DFT results

- polar orthorhombic (Pca21) HfO2 with Gd on 6.25% of the cation sites and compensating vacancies on 1.56% of the O sites, clamped to the polar phase's (001) plane at +3% biaxial strain, in its own lowest orientation, one quasi-random Hf30Gd2O63 cell: r2SCAN+rVV10 effective coordination number around Gd 6.3, average bond length of Gd 2.310 Å, effective coordination number around Hf 6.4, average bond length of Hf 2.134 Å, effective coordination number around O 3.2, average bond length of O 2.141 Å